Within r2SCAN+rVV10, C$_{28}$H$_{38}$Br$_2$Cu$_2$N$_2$P$_2$PtS$_2$ (#2) is found to have a bulk/shear modulus ratio of 2.12, a longitudinal speed of sound of 2.94 km s⁻¹, a transverse wave speed c$_T$ of 1.58 km s⁻¹, a v$_m$ of 1.76 km s⁻¹, a Debye temperature θ$_D$ of 238 K and an amorphous limit of the lattice thermal conductivity of 0.69 W/m·K.

Au$_2$Ca$_3$Sr$_2$ (#12) was studied in r2SCAN (remark: metallic, and in good metals electrons carry most of the heat), where its bulk/shear modulus ratio equals 2.57, its longitudinal speed of sound equals 2.79 km s⁻¹, its transverse wave speed c$_T$ equals 1.41 km s⁻¹, its v$_m$ equals 1.58 km s⁻¹, its Debye temperature θ$_D$ equals 145 K and its amorphous limit of the lattice thermal conductivity equals 0.29 W/m·K.

YNb2Ru5B2 (Cmmm) was studied in r2SCAN (remark: metallic, and in good metals electrons carry most of the heat), where its bulk/shear modulus ratio equals 1.96, its longitudinal speed of sound equals 6.54 km s⁻¹, its transverse wave speed c$_T$ equals 3.61 km s⁻¹, its v$_m$ equals 4.02 km s⁻¹, its Debye temperature θ$_D$ equals 498 K and its amorphous limit of the lattice thermal conductivity equals 1.3 W/m·K.

Y3Pd3InAl2 (Amm2) was studied in r2SCAN (remark: metallic, and in good metals electrons carry most of the heat), where its bulk/shear modulus ratio equals 3.49, its longitudinal speed of sound equals 4.50 km s⁻¹, its transverse wave speed c$_T$ equals 2.05 km s⁻¹, its v$_m$ equals 2.31 km s⁻¹, its Debye temperature θ$_D$ equals 251 K and its amorphous limit of the lattice thermal conductivity equals 0.64 W/m·K.

Within r2SCAN, Fe$_3$Hf$_2$Sc (#123) (remark: metallic, and in good metals electrons carry most of the heat) is found to have a bulk/shear modulus ratio of 1.76, a longitudinal speed of sound of 5.24 km s⁻¹, a transverse wave speed c$_T$ of 2.98 km s⁻¹, a v$_m$ of 3.31 km s⁻¹, a Debye temperature θ$_D$ of 399 K and an amorphous limit of the lattice thermal conductivity of 1.0 W/m·K.

Dy$_5$Ga$_3$ (#140) was studied in r2SCAN (remark: metallic, and in good metals electrons carry most of the heat), where its bulk/shear modulus ratio equals 1.72, its longitudinal speed of sound equals 3.63 km s⁻¹, its transverse wave speed c$_T$ equals 2.08 km s⁻¹, its v$_m$ equals 2.31 km s⁻¹, its Debye temperature θ$_D$ equals 234 K and its amorphous limit of the lattice thermal conductivity equals 0.50 W/m·K.

Within r2SCAN, Y$_2$Zn$_6$Zr (#191) (remark: metallic, and in good metals electrons carry most of the heat) is found to have a bulk/shear modulus ratio of 1.53, a longitudinal speed of sound of 4.96 km s⁻¹, a transverse wave speed c$_T$ of 2.93 km s⁻¹, a v$_m$ of 3.25 km s⁻¹, a Debye temperature θ$_D$ of 363 K and an amorphous limit of the lattice thermal conductivity of 0.85 W/m·K.

BaBi$_{12}$Rh$_4$ (#204) was studied in r2SCAN+rVV10 (remark: metallic, and in good metals electrons carry most of the heat), where its bulk/shear modulus ratio equals 2.18, its longitudinal speed of sound equals 3.44 km s⁻¹, its transverse wave speed c$_T$ equals 1.84 km s⁻¹, its v$_m$ equals 2.05 km s⁻¹, its Debye temperature θ$_D$ equals 203 K and its amorphous limit of the lattice thermal conductivity equals 0.44 W/m·K.

Within r2SCAN, lanthanum indate (LaInO$_3$) (#194) is found to have a bulk/shear modulus ratio of 2.58, a longitudinal speed of sound of 5.80 km s⁻¹, a transverse wave speed c$_T$ of 2.93 km s⁻¹, a v$_m$ of 3.28 km s⁻¹, a Debye temperature θ$_D$ of 390 K and an amorphous limit of the lattice thermal conductivity of 1.0 W/m·K.

Within r2SCAN, β-Cu2P2O7 (C2/m) is found to have a bulk/shear modulus ratio of 2.10, a longitudinal speed of sound of 6.42 km s⁻¹, a transverse wave speed c$_T$ of 3.46 km s⁻¹, a v$_m$ of 3.87 km s⁻¹, a Debye temperature θ$_D$ of 517 K and an amorphous limit of the lattice thermal conductivity of 1.5 W/m·K.

copper tungsten selenide (Cu$_2$WSe$_4$) (#121) was studied in r2SCAN+rVV10, where its bulk/shear modulus ratio equals 1.50, its longitudinal speed of sound equals 2.95 km s⁻¹, its transverse wave speed c$_T$ equals 1.75 km s⁻¹, its v$_m$ equals 1.94 km s⁻¹, its Debye temperature θ$_D$ equals 202 K and its amorphous limit of the lattice thermal conductivity equals 0.44 W/m·K.

Within r2SCAN, C$_3$MnS$_6$Ta$_6$ (#12) (remark: metallic, and in good metals electrons carry most of the heat) is found to have a bulk/shear modulus ratio of 1.55, a longitudinal speed of sound of 4.67 km s⁻¹, a transverse wave speed c$_T$ of 2.75 km s⁻¹, a v$_m$ of 3.05 km s⁻¹, a Debye temperature θ$_D$ of 363 K and an amorphous limit of the lattice thermal conductivity of 0.90 W/m·K.

Ca3ZnAl (Cmcm) was studied in r2SCAN (remark: metallic, and in good metals electrons carry most of the heat), where its bulk/shear modulus ratio equals 1.62, its longitudinal speed of sound equals 4.63 km s⁻¹, its transverse wave speed c$_T$ equals 2.70 km s⁻¹, its v$_m$ equals 2.99 km s⁻¹, its Debye temperature θ$_D$ equals 291 K and its amorphous limit of the lattice thermal conductivity equals 0.60 W/m·K.

VOF3 (Pc) was studied in r2SCAN+rVV10, where its bulk/shear modulus ratio equals 1.53, its longitudinal speed of sound equals 3.54 km s⁻¹, its transverse wave speed c$_T$ equals 2.09 km s⁻¹, its v$_m$ equals 2.32 km s⁻¹, its Debye temperature θ$_D$ equals 300 K and its amorphous limit of the lattice thermal conductivity equals 0.81 W/m·K.

Within r2SCAN, NiSr (#63) (remark: metallic, and in good metals electrons carry most of the heat) is found to have a bulk/shear modulus ratio of 1.94, a longitudinal speed of sound of 3.47 km s⁻¹, a transverse wave speed c$_T$ of 1.92 km s⁻¹, a v$_m$ of 2.14 km s⁻¹, a Debye temperature θ$_D$ of 216 K and an amorphous limit of the lattice thermal conductivity of 0.47 W/m·K.

Within r2SCAN+U, CrGeWO6 (P42nm) is found to have a bulk/shear modulus ratio of 1.91, a longitudinal speed of sound of 7.68 km s⁻¹, a transverse wave speed c$_T$ of 4.26 km s⁻¹, a v$_m$ of 4.75 km s⁻¹, a Debye temperature θ$_D$ of 652 K and an amorphous limit of the lattice thermal conductivity of 1.9 W/m·K.

Within r2SCAN, CoGa$_4$LaRh$_2$ (#166) (remark: metallic, and in good metals electrons carry most of the heat) is found to have a bulk/shear modulus ratio of 2.11, a longitudinal speed of sound of 4.71 km s⁻¹, a transverse wave speed c$_T$ of 2.53 km s⁻¹, a v$_m$ of 2.83 km s⁻¹, a Debye temperature θ$_D$ of 328 K and an amorphous limit of the lattice thermal conductivity of 0.83 W/m·K.

Within r2SCAN, CaMg2FeH8 (P-3m1) is found to have a bulk/shear modulus ratio of 1.16, a longitudinal speed of sound of 7.28 km s⁻¹, a transverse wave speed c$_T$ of 4.61 km s⁻¹, a v$_m$ of 5.07 km s⁻¹, a Debye temperature θ$_D$ of 733 K and an amorphous limit of the lattice thermal conductivity of 2.2 W/m·K.

Within r2SCAN, AgCrS$_4$Ti (#10) is found to have a bulk/shear modulus ratio of 2.98, a longitudinal speed of sound of 4.56 km s⁻¹, a transverse wave speed c$_T$ of 2.19 km s⁻¹, a v$_m$ of 2.47 km s⁻¹, a Debye temperature θ$_D$ of 276 K and an amorphous limit of the lattice thermal conductivity of 0.70 W/m·K.

Within r2SCAN, BaSi2P2 (P42mc) is found to have a bulk/shear modulus ratio of 1.51, a longitudinal speed of sound of 5.70 km s⁻¹, a transverse wave speed c$_T$ of 3.38 km s⁻¹, a v$_m$ of 3.74 km s⁻¹, a Debye temperature θ$_D$ of 389 K and an amorphous limit of the lattice thermal conductivity of 0.84 W/m·K.

Within r2SCAN, FeRhPd2 (P4mm) (remark: metallic, and in good metals electrons carry most of the heat) is found to have a bulk/shear modulus ratio of 3.13, a longitudinal speed of sound of 4.96 km s⁻¹, a transverse wave speed c$_T$ of 2.35 km s⁻¹, a v$_m$ of 2.64 km s⁻¹, a Debye temperature θ$_D$ of 324 K and an amorphous limit of the lattice thermal conductivity of 0.91 W/m·K.

Cu$_4$Ge$_3$InY$_2$ (#115) was studied in r2SCAN (remark: metallic, and in good metals electrons carry most of the heat), where its bulk/shear modulus ratio equals 2.09, its longitudinal speed of sound equals 4.82 km s⁻¹, its transverse wave speed c$_T$ equals 2.60 km s⁻¹, its v$_m$ equals 2.90 km s⁻¹, its Debye temperature θ$_D$ equals 333 K and its amorphous limit of the lattice thermal conductivity equals 0.83 W/m·K.

RuSb$_2$Sc$_6$ (#189) was studied in r2SCAN (remark: metallic, and in good metals electrons carry most of the heat), where its bulk/shear modulus ratio equals 1.92, its longitudinal speed of sound equals 5.20 km s⁻¹, its transverse wave speed c$_T$ equals 2.89 km s⁻¹, its v$_m$ equals 3.21 km s⁻¹, its Debye temperature θ$_D$ equals 340 K and its amorphous limit of the lattice thermal conductivity equals 0.77 W/m·K.

Within r2SCAN+U, Y2NiPtO6 (P21/c) is found to have a bulk/shear modulus ratio of 2.64, a longitudinal speed of sound of 6.11 km s⁻¹, a transverse wave speed c$_T$ of 3.07 km s⁻¹, a v$_m$ of 3.44 km s⁻¹, a Debye temperature θ$_D$ of 454 K and an amorphous limit of the lattice thermal conductivity of 1.3 W/m·K.

potassium trifluorostannate(II) (KSnF$_3$) (#2) was studied in r2SCAN, where its bulk/shear modulus ratio equals 2.03, its longitudinal speed of sound equals 2.88 km s⁻¹, its transverse wave speed c$_T$ equals 1.57 km s⁻¹, its v$_m$ equals 1.75 km s⁻¹, its Debye temperature θ$_D$ equals 197 K and its amorphous limit of the lattice thermal conductivity equals 0.48 W/m·K.

Au$_4$Sc$_3$Si$_2$ (#12) was studied in r2SCAN (remark: metallic, and in good metals electrons carry most of the heat), where its bulk/shear modulus ratio equals 2.45, its longitudinal speed of sound equals 4.32 km s⁻¹, its transverse wave speed c$_T$ equals 2.22 km s⁻¹, its v$_m$ equals 2.49 km s⁻¹, its Debye temperature θ$_D$ equals 282 K and its amorphous limit of the lattice thermal conductivity equals 0.71 W/m·K.

BaCuInSe3 (Cmcm) was studied in r2SCAN+rVV10, where its bulk/shear modulus ratio equals 2.26, its longitudinal speed of sound equals 3.65 km s⁻¹, its transverse wave speed c$_T$ equals 1.93 km s⁻¹, its v$_m$ equals 2.15 km s⁻¹, its Debye temperature θ$_D$ equals 221 K and its amorphous limit of the lattice thermal conductivity equals 0.49 W/m·K.

Within r2SCAN, GeMg$_3$Rh$_4$ (#123) (remark: metallic, and in good metals electrons carry most of the heat) is found to have a bulk/shear modulus ratio of 1.83, a longitudinal speed of sound of 5.68 km s⁻¹, a transverse wave speed c$_T$ of 3.20 km s⁻¹, a v$_m$ of 3.56 km s⁻¹, a Debye temperature θ$_D$ of 437 K and an amorphous limit of the lattice thermal conductivity of 1.1 W/m·K.

Within r2SCAN, CoIr$_2$Ta (#123) (remark: metallic, and in good metals electrons carry most of the heat) is found to have a bulk/shear modulus ratio of 1.76, a longitudinal speed of sound of 5.17 km s⁻¹, a transverse wave speed c$_T$ of 2.94 km s⁻¹, a v$_m$ of 3.27 km s⁻¹, a Debye temperature θ$_D$ of 403 K and an amorphous limit of the lattice thermal conductivity of 1.1 W/m·K.

BaHo2ZnO5 (Pnma) was studied in r2SCAN, where its bulk/shear modulus ratio equals 2.01, its longitudinal speed of sound equals 5.36 km s⁻¹, its transverse wave speed c$_T$ equals 2.93 km s⁻¹, its v$_m$ equals 3.27 km s⁻¹, its Debye temperature θ$_D$ equals 408 K and its amorphous limit of the lattice thermal conductivity equals 1.1 W/m·K.

B$_{20}$Ni$_{21}$Sn (#221) was studied in r2SCAN (remark: metallic, and in good metals electrons carry most of the heat), where its bulk/shear modulus ratio equals 2.13, its longitudinal speed of sound equals 6.90 km s⁻¹, its transverse wave speed c$_T$ equals 3.71 km s⁻¹, its v$_m$ equals 4.14 km s⁻¹, its Debye temperature θ$_D$ equals 601 K and its amorphous limit of the lattice thermal conductivity equals 1.9 W/m·K.

Within r2SCAN, Mg$_2$Pt$_9$Zn (#123) (remark: metallic, and in good metals electrons carry most of the heat) is found to have a bulk/shear modulus ratio of 2.59, a longitudinal speed of sound of 4.34 km s⁻¹, a transverse wave speed c$_T$ of 2.19 km s⁻¹, a v$_m$ of 2.46 km s⁻¹, a Debye temperature θ$_D$ of 296 K and an amorphous limit of the lattice thermal conductivity of 0.80 W/m·K.